DFT results

[r2SCAN meta-GGA] Nb₄ZnGa (P4/mcc, No. 124): calculated band gap E_g = 0.00 eV
[HSE06 hybrid DFT] SnGeOF₂ (C2/m, No. 12): calculated band gap E_g = 3.72 eV
[HSE06 hybrid DFT] Ca₄Sb₂Te (I4̄2d, No. 122): calculated band gap E_g = 1.87 eV
[HSE06 hybrid DFT] Nb-1212 (Sr₂GdCu₂NbO₈) (I4/mcm, No. 140): calculated band gap E_g = 2.59 eV
[HSE06 hybrid DFT] KLiPu₂S₄ (Cmcm, No. 63): calculated band gap E_g = 1.14 eV
[HSE06 hybrid DFT] As₂Se₃ (C2/m, No. 12): calculated band gap E_g = 1.06 eV [lab value: As2Se3 (amorphous): optical gap 1.8 eV (300 K, optical absorption)]
[HSE06 hybrid DFT] CaCN₂ (P2₁/c, No. 14): calculated band gap E_g = 5.41 eV
[r2SCAN meta-GGA] BaAg₁₀Ga₂ (Fmmm, No. 69): calculated band gap E_g = 0.00 eV
[HSE06 hybrid DFT] Fr₂PdPo₂ (Immm, No. 71): calculated band gap E_g = 0.80 eV
[HSE06 hybrid DFT] K₂Cd₃Ge₂S₈ (C2, No. 5): calculated band gap E_g = 2.83 eV
[r2SCAN+rVV10] Na₂SmBiSe₄ (P2/m, No. 10) (remark: 4f levels left out): calculated band gap E_g = 1.98 eV
[r2SCAN+U] Rb₄CdPu₃O₁₂ (Im3̄m, No. 229): calculated band gap E_g = 1.24 eV
[HSE06 hybrid DFT] Ba6Y3Cu9O20 (P-1): calculated band gap E_g = 0.52 eV
[HSE06 hybrid DFT] C₈H₁₈N₂O₄ (P1̄, No. 2): calculated band gap E_g = 6.78 eV
[GW (G₀W₀@r2SCAN)] MnSc₂TeO₈ (Cmmm, No. 65): calculated band gap E_g = 2.72 eV
[HSE06 hybrid DFT] Cs2AgPdO4 (Amm2): calculated band gap E_g = 1.55 eV